Simulation summary

With MACE-MPA-0 (machine-learned potential), we obtain for ZrCo6Si6 (P6/mmm) an elastic tensor component C44 of 90.63 GPa, a Poisson's ratio (Voigt–Reuss–Hill average) of 0.277, a polycrystalline longitudinal sound velocity of 7.273 km/s, a polycrystalline transverse sound velocity of 4.038 km/s and a Θ_D (elastic) of 584.0 K. With MACE-MPA-0 (machine-learned potential), we obtain for FeCoPd2As2 (P-4m2) an elastic tensor component C44 of 21.26 GPa, a Poisson's ratio (Voigt–Reuss–Hill average) of 0.397, a polycrystalline longitudinal sound velocity of 4.812 km/s, a polycrystalline transverse sound velocity of 1.986 km/s and a Θ_D (elastic) of 277.6 K.